MgRu2O5 (Cm, no. 8) was studied in r²SCAN, where its net spin moment equals 0.00 μ_B/atom.
CuZnNiO3 (Cmcm) was studied in r2SCAN+U, where its net spin moment equals 0.00 μ_B/atom.